Calculated properties

At the derived from AMSET without the carriers' screening of phonons (r²SCAN's bands fitted to HSE06's, with spin-orbit coupling), and from the phonons' Boltzmann equation (r²SCAN+rVV10) level, Ag2CdSiTe4 [I-42m] (temperature: 300) shows a peak figure of merit with holes at 300 K for the calculated lattice of 0.23. According to Boltzmann equation in r²SCAN+rVV10, CuHg2GaTe4 [I-42m] (temperature: 300) (remark: without scattering by electrons) has a mean lattice thermal conductivity at 300 K by the Boltzmann equation in r2SCAN of 1.40 W/(m K), a lattice thermal conductivity in its worst direction at 300 K by the Boltzmann equation in r2SCAN of 1.01 W/(m K) and a ratio of the best direction's lattice thermal conductivity to the worst's at 300 K by the Boltzmann equation in r2SCAN of 1.57. At the GGA-PBEsol level, the (105) surface of Rb2In2Sb2I [I4/mmm] shows a surface energy of 0.19 J/m2. At the r²SCANh level, chalcopyrite beryllium silicon nitride [I-42d] shows an energy of formation of -1.42 eV/atom. At the r²SCAN+U level, MgCo2(AsO4)2 [C2/m] shows a net moment of 0.00 μB/atom. At the HSE06 level, Ba2Ge [Fm-3m] shows a calculated least direct gap of 0.35 eV. At the r²SCAN+rVV10 level, Ir4TeSe5 [P21212] shows a density of 11.34 g/cm³, an energy above competing phases of 80 meV/atom and a cohesive energy of 4.92 eV/atom. According to r²SCAN, the (010) surface of Cs2ICl5 [P21/m] has an ionization energy of 6.21 eV. According to HSE06, Sr3PbSeS3 [P4/mmm] has a calculated least direct gap of 1.61 eV. According to r²SCAN, Rh3Sn2Bi [P6mm] has an energy of formation of -0.34 eV/atom. According to HSE06, Lu4C3 [I-43d] has an energy of formation of -0.38 eV/atom. According to r²SCAN+rVV10, the (100) surface of Au3TaTe4 [P-43m] has a surface energy of 0.44 J/m2. At the r²SCAN level, HfIrSn [F-43m] shows an energy of formation of -0.79 eV/atom. According to r²SCAN, the (31-2) surface of Ti2V3C5 [C2/m] has a work function of 4.03 eV. According to r²SCAN, static, by perturbation theory, Cs2AlTi2BO8 [Pna21] has a powder-averaged static d of 2.84 pm/V and a largest static d for like polarisations of 5.68 pm/V. According to r²SCAN, the (111) surface of MnRuSn [F-43m] has a surface energy of 1.21 J/m2. At the r²SCAN+U level, CrMoO3 [R3c] shows an energy of formation of -2.12 eV/atom. In experiments on SiC (P63mc), the thermal conductivity is 4.9 W/(cm K) (6H, 298 K). At the Boltzmann equation in r²SCAN level, 6H-carborundum shows a share of the lattice thermal conductivity that is tunnelling between modes at 300 K by the Boltzmann equation in r2SCAN of 0.20 %, a ratio of the lattice thermal conductivity in r2SCAN at 300 K in the best direction to that in the worst of 1.6, a lattice thermal conductivity in r2SCAN at 300 K in the worst direction of 267.18 W/(m K), a mean width of the phonons, as a share of their frequency, in r2SCAN at 300 K of 0.1 % and a mean lattice thermal conductivity at 300 K by the Boltzmann equation in r2SCAN of 369.51 W/(m K). At the r²SCAN level, the (110) surface of FeAsP [Pmn21] (NM calculation) shows a work function of 4.97 eV. At the r²SCAN level, Sr3V2MoO9 [P4/mmm] shows an energy of formation of -2.92 eV/atom. According to G₀W₀@PBEsol, MnFeCo2 [Fm-3m] has a lifetime of electrons at 2 eV by G0W0 from PBEsol of 4.2 fs, an inelastic mean free path of electrons at 2 eV by G0W0 from PBEsol of 1.3 nm, an inelastic mean free path of electrons at 5 eV by G0W0 from PBEsol of 1.1 nm, a lifetime of holes at 2 eV by G0W0 from PBEsol of 4.4 fs, an inelastic mean free path of holes at 2 eV by G0W0 from PBEsol of 0.9 nm and a ratio of majority to minority electrons' paths at 2 eV by G0W0 from PBEsol of 20.4. At the r²SCAN level, MgZr2N3 [P-3m1] shows an energy of formation of -1.71 eV/atom. According to GGA-PBEsol, La4O5 [I4/m] has a shear modulus of 41 GPa and a Young's modulus of 109 GPa. According to Meep, on r²SCAN with the gap of HSE06, Li2Zn2Mo2O9 [P-3c1] has an efficiency of a flat lens's zone at 365 nm of 87 %. At the r²SCAN+rVV10 level, BaBe2As2 [I4/mmm] shows a bulk modulus of 66 GPa. According to r²SCAN+rVV10, quasi-harmonic to first order, Hf2BeGeTe [P-6m2] has a thermal expansion along c at 300 K by r2SCAN of 10.6 10⁻⁶/K. According to r²SCAN+rVV10, CdAs4 [P21/c] has a shear modulus of 22 GPa and a Young's modulus of 58 GPa. At the r²SCAN level, Pt5SiSb [P4/mmm] shows a shear modulus of 26 GPa and a Young's modulus of 76 GPa. At the GGA-PBEsol level, HfZr6TaN8 [Fm-3m] shows a shear modulus of 162 GPa and a Young's modulus of 408 GPa. At the r²SCAN, harmonic level, Ni3PtZn4 [P4/mmm] shows a lowest optical phonon at Γ (negative if imaginary) by r2SCAN of 70 cm⁻¹, a highest phonon at Γ without the LO shift by r2SCAN of 252 cm⁻¹, a lowest phonon among the waves that double the cell (negative if imaginary) by r2SCAN of 38 cm⁻¹, a most imaginary phonon (negative, or 0 if there is none) by r2SCAN of 0 cm⁻¹, a top of the phonon spectrum by r2SCAN of 268 cm⁻¹ and a mean phonon frequency by r2SCAN of 169 cm⁻¹. According to r²SCAN+rVV10, anti-Ruddlesden-Popper Ba4Bi2O has a volume of 36.9 Å³/atom. At the r²SCANh level, GeWO4 [P213] (remark: without LO-TO splitting) shows a top optical phonon of 1015 cm-1.